Computed values

| crystal | method | remark | log10 of the desorption rate constant in s⁻¹ at 200 °C | log10 of the desorption rate constant in s⁻¹ at 300 °C | log10 of the desorption rate constant in s⁻¹ at 400 °C |
|---|---|---|---|---|---|
| Al(C<sub>2</sub>H<sub>5</sub>)<sub>2</sub>Cl(ads) on NiAl(100) with Al termination | detailed balance with unit sticking on RPBE//rev-vdW-DF2 | the same calculation in rev-vdW-DF2 missed its lab check on binding energies; some starts fell apart, so it may be short-lived | 8.0 | 9.7 | 10.8 |